First-principles data

- Σ5 (310)[001] symmetric tilt grain boundary in bcc Mo, loading along the GB normal at 0 K, no Poisson relaxation, 52-site bicrystal cell, narrowest dimension 5.2 Å, GB separation 13 Å, cutoff 520 eV, strain from clean bicrystal length L0, σ > 0 in tension: RPBE normal stress (at 0% strain) -0.6 GPa, normal stress (at 3% strain) 9.7 GPa, normal stress (at 6% strain) 17.9 GPa, normal stress (at 9% strain) 24.0 GPa, normal stress (at 10.5% strain) 26.5 GPa